Simulation summary

[PBEsol on r²SCAN geometries] Y atom occupying an Zr site in amorphous ZrB2, mean of the per-site values (remark: not checked against measurements; a learned potential made the glass): substitution energy (against bulk Y and bulk Zr) = 0.76 eV
[r²SCAN+rVV10] polar orthorhombic (Pca21) ZrO2 with Sr on 6.25% of the cation sites and Nb on 12.5% of the cation sites, stress-free, one quasi-random Zr26Nb4Sr2O64 cell (remark: not checked against measurements): Hill bulk modulus = 188 GPa, Hill shear modulus = 92 GPa
[DFT-r2SCAN] an As vacancy near the interface of HfO2 on Ga-terminated GaAs(001), 1.8 Å into the GaAs from interface 1, the upper cation-terminated (001) face of GaAs against HfO2, at a site bonded to 4 Ga (remark: one site in one model; the defect moves or rebonds away from this site; not converged with the cell's size; the same calculation in HSE06 missed its lab check): transition level above valence band of GaAs (-1/-3) = 0.82 eV
[harmonic transition-state theory on rev-vdW-DF2] surface reaction [CH3][N]1[Si]2[N]([CH3])[C]12[CH3]* → cyclo[C(CH3)N(CH3)SiN(CH3)]* on the (111) facet of Ni (remark: this method missed its lab check on barriers; an earlier saddle may be higher; further bonds break past the saddle): log10 of the forward rate constant in s⁻¹ (200 °C) = 1.2, log10 of the forward rate constant in s⁻¹ (300 °C) = 2.7, log10 of the forward rate constant in s⁻¹ (400 °C) = 3.7, log10 of the backward rate constant in s⁻¹ (300 °C) = 9.7
[ωB97X-D3(BJ)] ligand-transfer intermediate in the gas-phase reaction RuOF4 + Al(CH3)2Cl → RuOClF3 + Al(CH3)2F, spin multiplicity 1, containing both the breaking and the forming bonds: Ru-F distance (bond that the reaction breaks) = 2.17 Å, Ru-F Mayer bond order (bond that the reaction breaks) = 0.35, Al-Cl distance (bond that the reaction breaks) = 2.43 Å, Al-Cl Mayer bond order (bond that the reaction breaks) = 0.39, Ru-Cl distance (bond that the reaction forms) = 2.34 Å, Ru-Cl Mayer bond order (bond that the reaction forms) = 0.81
[HSE06 ΔSCF] Si4O5N2 film on the Si(001) substrate, O atom (bonded to 2 Si at 1.61 to 1.64 Å with an angle of 152°; 3.4 Å from the defect's centre; 0.6 Å into the amorphous Si4O5N2 from the interface) at an O vacancy with added H (charge +1; 0.1 Å into the Si from the interface) in a stack (remark: atoms' shifts narrowly missed their lab check; one small model of the interface): core-level O 1s binding-energy shift (relative to the mean line inside the amorphous Si4O5N2 without the defect) = -0.04 eV
[rev-vdW-DF2] clean rutile SnO2(110) slab, ordered monolayer of the phosphonic acid C11H25O3P (R-PO(OH)2 → RPO3H* + H*, R = undecyl, H* on a surface anion), areal density 3.11 nm⁻², 2-molecule supercell (remark: not checked against measurements; sensitive to the slab's thickness; a proton has passed between the heads, so the equation gives their average form): reaction energy per molecule (from the uncoated surface and the gas, negative if favourable) = -4.08 eV, reaction energy per area (from the uncoated surface and the gas, negative if favourable) = -12.7 eV/nm²
[r²SCAN + T-matrix and Boltzmann transport] ZnInGaO4 (R3m), Re on In's site, ordered model, charge +1, 3 unpaired electrons, no free-carrier scattering, 1e20 defects/cm³ (remark: this method missed its lab check on dopants that give free carriers; the defect's scattering is probably a little low; leaves out scattering by the defect's spin or reorientation; the real, disordered material conducts heat much less well): lattice thermal conductivity at 300 K (perpendicular to c) = 25.3 W/(m K), lattice thermal conductivity at 300 K (along c) = 16.4 W/(m K)
[HSE06 on r²SCAN geometries] a-Ga-Zn-O (cation ratio Ga:Zn = 5:1), Ga atom (bonded to 5 O; 3.00 Å from the defect) at interstitial H (charge -1; as H on metal; nearest metals Ga at 1.7 Å, Zn at 1.7 Å, Ga at 3.0 Å, Ga at 3.1 Å and Ga at 3.2 Å) (remark: such values missed their lab check; a learned potential made the glass; usually not the lowest form at this charge; includes a lasting rearrangement of the glass): quadrupole coupling C_Q of ⁷¹Ga = -18.4 MHz
[DFT-HSE06] Ga vacancy near the SiO2/GaN interface, polar faces, 0.6 Å deep in GaN from interface 1, the Ga-polar (0001) face of GaN in contact with SiO2, coordinated by 3 N and 1 O (remark: one site in one model; this method missed its lab check): isotropic N-14 hyperfine coupling of the atom with the most spin (charge state +4) = 34.5 MHz
[r²SCAN+rVV10] SnS-type monolayer Ge2SSe with Ge and S in the upper half and Ge and Se in the lower half, nonpolar reference, at the polar phase's lattice (remark: not checked against measurements; the gap closes away from the polar form, so it's sensitive to the k-mesh): energy relative to the polar form = 757.12 meV per 4-atom cell
[harmonic transition-state theory on RPBE//rev-vdW-DF2] reaction MoHCp2* → MoH(Cp)* + (Cp)* on Si-terminated Mo5Si3(110) (remark: the barrier may be far too high, as the path may not begin at the reactant's lowest pose): log10 of the forward rate constant in s⁻¹ (200 °C) = 7.0, log10 of the forward rate constant in s⁻¹ (300 °C) = 8.1, log10 of the forward rate constant in s⁻¹ (400 °C) = 8.8, log10 of the backward rate constant in s⁻¹ (300 °C, per site at unit coverages) = -1.0
[DFT-r2SCAN] In2O3 in the amorphous state, O atom (bonded to 3 In; 2.92 Å from the defect) at an O vacancy with one H 3.8 Å away (charge -1; as H on metal; the missing O was bonded to 3 In; the metals nearest to the vacant site are In at 1.8 Å, In at 1.9 Å, In at 2.2 Å, In at 3.5 Å and In at 3.5 Å) (remark: such values missed their lab check; a learned potential made the glass; it may ionize in a larger cell; metals trap two of the electrons, and in HSE06 such forms are almost never as stable as charge +1): quadrupole coupling C_Q of ¹⁷O = 5.26 MHz, field-gradient asymmetry η = 0.53
[r²SCAN+rVV10//rev-vdW-DF2] reaction ScCp3* → ScCp2* + (Cp)* on Al/Sc-terminated Al3Sc(111) precovered with 10.3 Sc per nm², supercell area of 2.03 nm² (remark: the same calculation in rev-vdW-DF2 missed its lab check on clean surfaces' barriers; may include the slab's own magnetism; the program warned about an electronic state; only an estimate, as no saddle converged): energy of the transition state relative to the gas-phase reactant = -3.72 eV
[transition-state theory on ωB97M-V//r²SCAN+rVV10] 2×1-reconstructed Ge(100) with each dimer atom terminated by one H, reaction Ge-H* + AlMe3 → Ge-Me* + AlHMe2 (ligand's swap with surface hydrogen), 1.28 nm² supercell (remark: not checked against measurements): log10 of the rate of crossing the barrier in s⁻¹ (from the gas at 1 Torr, per free site, 100 °C) = -10.2, log10 of the rate of crossing the barrier in s⁻¹ (from the gas at 1 Torr, per free site, 200 °C) = -8.2, log10 of the rate of crossing the barrier in s⁻¹ (from the gas at 1 Torr, per free site, 300 °C) = -6.9, log10 of the rate of crossing the barrier in s⁻¹ (from the gas at 1 Torr, per free site, 400 °C) = -6.0, log10 of the rate constant of crossing the barrier in s⁻¹ (from the adsorbed state, 100 °C) = -5.1, log10 of the rate constant of crossing the barrier in s⁻¹ (from the adsorbed state, 200 °C) = -1.5
[optB88-vdW on rev-vdW-DF2 geometries] clean ZrN(100) surface, ordered monolayer of the amine C4H11N (R-NH2 → RNH2*, R = butyl) (remark: not checked against measurements; a small difference, which magnifies errors): reaction energy per added molecule (on going from 3.18 to 3.82 per nm², negative if favourable) = -0.9 eV, reaction energy per added molecule (on going from 3.82 to 4.77 per nm², negative if favourable) = -1.2 eV